DFT results

GaAs (F$\bar{4}$3m), interstitial Cu at the core of the pure-edge Lomer dislocation with As core atoms, Burgers vector 1/2⟨110⟩, line along ⟨110⟩, glide plane (001), core structure: 5/7 ring, one defect per 16.0 Å of line by HSE06 on r²SCAN geometries (remark: not checked against measurements; includes the potential of a charged line, which depends on the cell; the crystal between the cell's cores is strongly sheared) → core-site defect level (+1/-1) above bulk E$_{v}$ 0.57 eV
initially bare monoclinic ZrO2(-111), after replacing 6.8 O per nm² by 2 F each, removal of one surface atom as ZrF4(g), 1.33 nm² cell by HSE06//r²SCAN+rVV10 (remark: not checked against measurements; an upper bound) → removal energy at the easiest site found, with any ligands taken from the surface 2.32 eV